r2SCAN run on NaOsSiO5 (space group C2/c) finished: enthalpy of formation = -2.04 eV atom⁻¹